Calculated properties

Calculations on antisite disorder in platinum monosilicide (PtSi) [Pnma] (long-range order parameter 0.50, where 1 is ordered and 0 random) with GGA-PBEsol (remark: the perfect host distorts too; the lattice partly rebuilt itself on relaxing; a cell changed shape, which a film might not allow; not fully relaxed) yield a minimum Pt–Pt nearest-neighbor distance of 2.61 Å, a shortest Pt–Si distance of 2.27 Å and a minimum Si–Si nearest-neighbor distance of 2.32 Å.